When FeBa3Sb2O6 (space group P-3m1) is calculated with SCAN, the total magnetic moment per atom is 0.36 μB per atom. We ran optB86b-vdW on BiTe (space group F-43m) and found that its density of states within about 0.4 eV of the Fermi energy is 0.830 states/eV per atom. When Ta7PbO9 (space group P4/mmm) is calculated with MACE-MPA-0 (machine-learned potential), the atomic volume is 13.2 A^3/atom. We ran AM05 on MnZrGe (space group P-62m) (up-up-down magnetic order) and found that its total magnetic moment per atom is 0.23 μB per atom. When SnBa4H10 (space group I4/m) is calculated with M06-SX, the computed direct gap Eg,dir is 2.044 eV. When WSrO4 (space group I4_1/amd) (fixed BaWO4 cell) is calculated with DFT (PBEsol), the modulus of rigidity (Hill average) is 16.82 GPa, the Hill Young's modulus EH is 42.41 GPa, the elastic stiffness constant C11 is 52.74 GPa, the elastic stiffness constant C12 is 5.32 GPa and the elastic stiffness constant C13 is 20.52 GPa. We ran BEEF-vdW on TaHf3Se8 (space group R-3m) and found that its reflectance at 589 nm is 40.70 %, its refractive index n (λ = 589 nm) is 2.781, its extinction coefficient at 589 nm is 2.113, its refractive index n (λ = 193 nm) is 2.172 and its extinction coefficient at 193 nm is 2.053. When AlBiO3 (space group Pcca) is calculated with DFT (PBEsol), the atomic volume is 13.2 A^3/atom. When GaAlSc5N7 (space group R3m) is calculated with HSE06 hybrid DFT, the computed direct gap Eg,dir is 2.154 eV. When HfBaSb2O8 (space group C2/m) ((001)-plane biaxial strain: -1.5%) is calculated with MACE-MPA-0+D3(BJ) (machine-learned potential), the strain energy per atom is 2.425 meV per atom and the avg. in-plane stress (+ = tension) is -1.528 GPa. When Cd8Mg (space group I4/mmm) is calculated with DFT (PBEsol), the atomic volume is 20.9 A^3/atom. When C3F6 (space group P-1) is calculated with DD-r2SCANH, the computed direct gap Eg,dir is 10.14 eV. We ran DFT (PBEsol) on Cu2Mg2CsAs3 (space group Pmmm) and found that its density of states within about 0.2 eV of the Fermi energy is 0.444 states/eV per atom. When Rh8V (space group I4/mmm) is calculated with DFT (PBEsol), the density of states within about 0.2 eV of the Fermi energy is 1.086 states/eV per atom, the modulus of rigidity (Hill average) is 166.8 GPa, the Hill Young's modulus EH is 419.8 GPa, the elastic stiffness constant C11 is 532.1 GPa, the elastic stiffness constant C12 is 119.8 GPa and the elastic stiffness constant C13 is 214.3 GPa. When PdFe5Mn2 (space group P4mm) is calculated with r2SCAN meta-GGA, the computed VBM–CBM gap is 0.00 eV. When ZrAl2MgO6 (space group P-3m1) is calculated with DFT (PBEsol), the computed VBM–CBM gap is 1.84 eV. We ran DFT (PBEsol) on MnCaCl5 (space group C2/c) and found that its density of states within about 0.4 eV of the Fermi energy is 0.215 states/eV per atom, its degree of spin polarisation around EF is 99.00 % and its maximum local spin moment is 3.569 μB. When TiMoMn4 (space group F-43m) (+1.6% biaxial strain in the (001) plane) is calculated with r2SCAN meta-GGA, the strain energy per atom is 4.345 meV per atom and the avg. in-plane stress (+ = tension) is 3.504 GPa. We ran r2SCAN+rVV10 on AlBi2Se4 (space group R-3m) and found that its density of states within about 0.2 eV of the Fermi energy is 0.310 states/eV per atom. We ran r2SCAN meta-GGA on Y4In3BN8 (space group P3m1) and found that its density is 5.347 g/cm3, its mean NN distance is 2.096 Å, its a is 3.656 Å, its c-axis lattice parameter is 22.08 Å and its mean first-shell distance ⟨R⟩ for the In site is 2.197 Å. We ran r2SCAN meta-GGA on C11b NbSi2 (+2.25% [100]/[001] shear strain) and found that its density of states within about 0.2 eV of the Fermi energy is 0.288 states/eV per atom, its average band velocity magnitude at EF is 7.303 10⁵ m/s, its strain energy per atom is 4.200 meV per atom and its shear stress component is 4.184 GPa. When Ni12Pd3Mn (space group P4/mmm) is calculated with DFT-LDA, the total magnetic moment per atom is 0.74 μB per atom. We ran r2SCAN meta-GGA on In6O (space group R-3m) and found that its atomic volume is 30.6 A^3/atom. We ran SG4 on ZrCu2Cs2Te4 (space group P2) (C222 atomic arrangement with 100% mixed pairs) and found that its computed VBM–CBM gap is 1.23 eV. When PtCu3 (space group Pmm2) is calculated with r2SCAN meta-GGA, the atomic volume is 12.7 A^3/atom. We ran PET-OMAD-S (machine-learned potential) on In2Sr2Se5 (space group Ima2) and found that its atomic volume is 29.0 A^3/atom. We ran DFT (PBEsol) on LaMn7O12 (space group Im-3) and found that its atomic volume is 10.1 A^3/atom. We ran DFT (PBEsol) on TiSi2O6 (space group C2) (+5.4% [001]/[010] shear strain) (remark: doubtful) and found that its me* is 6.09 m₀. We ran EAM (force field) on CuNi2Pt4Co (space group P4mm) and found that its incompressibility is 214 GPa. We ran PET-OMAD-S (machine-learned potential) on GaPt3Y4 (space group Pmm2) ((001)-plane biaxial strain: +2%) and found that its atomic volume is 22.2 A^3/atom. We ran r2SCAN meta-GGA on HfAg2S2Se (space group C2/m) (remark: doubtful) and found that its me* is 2.14 m₀. We ran r2SCAN+rVV10 on FeRuP4 (space group P2/m) (remark: doubtful) and found that its hole effective mass (harmonic mean over directions) is 0.632 m₀.